## bare Si(100), with buckled dimers (p(2×2)), one impact of a neutral 50 eV Ar atom, incident along the normal, aimed at a point 0.1 Å from the middle of the widest gap between the top atoms, on a line that passes 2.00 Å from Si 1.4 Å below the top and 0.10 Å from Si 2.7 Å below the top, slab at 0 K, depths below the host's highest atom, negative above it
r²SCAN molecular dynamics results
remark: one trajectory, not a mean
change in potential energy ΔU at t = 0.8 fs: -0.02 eV
change in potential energy ΔU at t = 5 fs: 0.05 eV
change in potential energy ΔU at t = 9.2 fs: 0.38 eV
change in potential energy ΔU at t = 13.4 fs: 1.57 eV
change in potential energy ΔU at t = 17.7 fs: 5.16 eV
change in potential energy ΔU at t = 22.3 fs: 12.72 eV